DFT results

Crystal; Theory; Remark; Result
hexagonal BN (0001) on top of SiO2 (101) (P4_12_12); r2SCAN+rVV10 with HSE06 band edges; -; "valence band discontinuity ΔEv (positive if higher in BN) 2.54 eV; conduction band discontinuity ΔEc (positive if higher in BN) 0.50 eV"
a-Ti0.8Hf0.2O2 on a 4H-SiC substrate; r2SCAN with hybrid band edges; a learned potential made the glass; hole tunneling barrier 2.017 eV
InAlP2 (110)–ErAs interface; r2SCAN with HSE06 band edges; "this method failed a lab check: a barrier's change between two contacts on one III–V crystal; this method failed a lab check: a barrier's change between two nitrides or other such compounds on Si or Ge; 4f levels left out"; "n-SBH 1.22 eV; p-SBH 1.01 eV"
AlN (000-1)–YAs interface; r2SCAN with HSE06 band edges; this method failed its lab check; "n-SBH 2.30 eV; p-SBH 3.30 eV"
a-Y0.7Ga0.3O0.91N0.39 on a 4H-SiC substrate; dielectric-dependent PBE0; a learned potential made the glass; computed electronic band gap of the insulating layer 3.938 eV
V3Pd on SiGe(110); DFT (r2SCAN); -; interfacial energy γ 0.29 J m-2
film of HfSiS (001) on V2AlC (0001); r2SCAN+rVV10; -; "work per unit area to separate the interface into two free surfaces 2.95 J m-2; minimum atom–atom distance between film and substrate 2.35 angstrom; ΔΦ (HfSiS relative to V2AlC) -0.15 eV"
film of Pt2Si (100) on NiO (100); r2SCAN+rVV10 with HSE06 band edges; this method failed a lab check: a barrier's change between two metals on one substrate; "n-SBH 2.90 eV; p-SBH 1.72 eV"